Simulation summary

formula & symmetry & functional & result \\
\hline
CFe2ScSi2Zr & No. 8 & DFT-r2SCAN & largest sphere-integrated spin magnetisation 0.84 μ_B \\
MnAs2O6 & P-31m & r2SCAN+U & largest sphere-integrated spin magnetisation 4.34 μ_B \\
LiTl3Pu2S6 (lithium thallium plutonium sulfide) & No. 12 & r2SCAN+rVV10 & largest sphere-integrated spin magnetisation 4.03 μ_B \\
CsV2S3 (cesium vanadium sulfide) & No. 63 & r2SCAN+rVV10 & largest sphere-integrated spin magnetisation 1.00 μ_B; energy difference E_non-AM − EAM between the most stable non-altermagnetic and altermagnetic orders -33 meV per magnetic atom \\
MnIr4Al3 intermetallic & No. 47 & DFT-r2SCAN & largest sphere-integrated spin magnetisation 3.79 μ_B \\
TiV2Pd9 intermetallic & No. 123 & DFT-r2SCAN & largest sphere-integrated spin magnetisation 1.84 μ_B \\
Ta2CrAl3 & R-3m & DFT-r2SCAN & largest sphere-integrated spin magnetisation 2.57 μ_B \\
BaSrMn2O5 (barium strontium manganese oxide) & No. 123 & r2SCAN+U & largest sphere-integrated spin magnetisation 3.18 μ_B \\
V8Al3 intermetallic & No. 12 & DFT-r2SCAN & largest sphere-integrated spin magnetisation 0.82 μ_B \\
Cs2PuBr6 & Fm-3m & r2SCAN+U & largest sphere-integrated spin magnetisation 4.03 μ_B \\
NiGaO3 (nickel gallium oxide) & No. 2 & r2SCAN+U & largest sphere-integrated spin magnetisation 1.03 μ_B \\
AsClCoO2 & No. 11 & r2SCAN+U & largest sphere-integrated spin magnetisation 2.63 μ_B \\